Computed values

1. monoclinic HfO₂, tungsten interstitial (Wᵢ), charge +3, spin 1/2, about C1 symmetry, nucleus: Hf with 7 O at 2.04 to 2.25 Å, 3.86 Å from the atom with the most spin: PBEsol on HSE06 geometries (remark: hardly checked against measurements for such a metal; the isotropic part lacks core polarization) isotropic component of the ¹⁷⁷Hf hyperfine tensor 10.6 MHz, axial hyperfine constant b of hafnium-177 with A∥ = a + 2b 0.84 MHz